Simulation summary

compound, symmetry, case, functional, remark, E_surf [J m-2]
Cl1 Cr1 S1, Pmmn, (001) slab, r2SCAN+rVV10, -, 0.1
Ac1 Ge3, P63/mmc, (0001) slab, r²SCAN, -, 0.5
B1 Be2 N4 P1, I-4, (112) slab, GGA-PBEsol, -, 2.9
Ni1 Pd5, P4/mmm, (103) slab, r²SCAN, -, 1.6
B1 O1 Sc2, Cmcm, (010) slab, r²SCAN, -, 1.2
YAlGeTe, P-3m1, (0001) surface, r2SCAN+rVV10, -, 0.2
Mg2 N2 Zn1, Ibam, (121) slab, r²SCAN, may be polar, 1.4
Ge1 Hf1 O6 Sr2, I4/m, (121) slab, r²SCAN, -, 1.4
beta-CsBiS2, P21/c, (20-1) surface, r²SCAN, -, 0.2
Al1 N3 Sr3, C2/m, (111) slab, r2SCAN+rVV10, -, 1.0
MgAs2O6, P-31m, (11-22) surface, r²SCAN, -, 1.1
Pt7 Rh1 Ta4, C2, (10-1) slab, r²SCAN, -, 1.9